Q: What does r2SCAN+rVV10 give for the reaction Ru(tmm)(CO)3 → C7H5O3Ru* + H* (by C-H scission; Ru(tmm)(CO)3 = tricarbonyl(trimethylenemethane)ruthenium) at a full inhibitor layer of acetylacetone (enol) (bound by Hacac → C5H7O2* + ½ H2; 2.7 per nm²) on W(110) (clean surface) (1.48 nm² cell)?
A: The C–H distance between the reacting atoms in the transition state is 1.56 Å, the H–W distance between the reacting atoms in the transition state is 1.80 Å and the C–W distance between the reacting atoms in the transition state is 2.34 Å.